{"compound": "BiAlO3", "space_group": "R32", "method": "r2SCAN", "formation enthalpy [eV/atom]": -2.01}
{"compound": "B3Al2Sb5", "space_group": "C2", "method": "PBE", "formation enthalpy [eV/atom]": 0.27}
{"compound": "BN", "space_group": "Fm-3m", "method": "LDA", "formation enthalpy [eV/atom]": 0.10, "experiment": "BN (phase not stated): formation enthalpy -250.5 kJ/mol (298 K)"}
{"compound": "CuGaSi", "space_group": "P-43m", "method": "PET-OMat-S (machine-learned potential)", "formation enthalpy [eV/atom]": 0.10}
{"compound": "MgZn2O3", "space_group": "Cm", "system": "Cm ordered phase, 39% dissimilar pairs", "method": "PBE", "formation enthalpy [eV/atom]": -1.84}
{"compound": "InB3N3Sb", "space_group": "Pmm2", "method": "PBE+D3(BJ)", "formation enthalpy [eV/atom]": -0.12}
{"compound": "SnSb2S2Te2", "space_group": "I-4m2", "method": "PBEsol", "remark": "doubtful: it includes the strain energy of another functional's geometry", "formation enthalpy [eV/atom]": -0.06}
{"compound": "ZnLaScO4", "space_group": "I4mm", "method": "SevenNet-l3i5+D3(BJ) (machine-learned potential)", "formation enthalpy [eV/atom]": -2.64}
{"compound": "ordered GaAs0.75Sb0.25", "space_group": "Pmm2", "method": "PET-OMat-S (machine-learned potential)", "formation enthalpy [eV/atom]": -0.27}
{"compound": "PbHg5S3Se3", "space_group": "Cm", "method": "PBEsol", "formation enthalpy [eV/atom]": -0.19}
{"compound": "zirconium monogermanide", "space_group": "Cmcm", "method": "PET-OMat-S (machine-learned potential)", "formation enthalpy [eV/atom]": -0.59}
{"compound": "2H-Si0.5Ge0.5", "method": "PBE", "formation enthalpy [eV/atom]": 0.05}